## Fe7Co24As in Pm-3m, No. 221
r2SCAN meta-GGA results
largest atomic moment: 2.92 μB
magnetisation: 2.03 T
size of the spin polarisation at Fermi level: 58 %
lead of parallel spins over the best other order: 144 meV per magnetic atom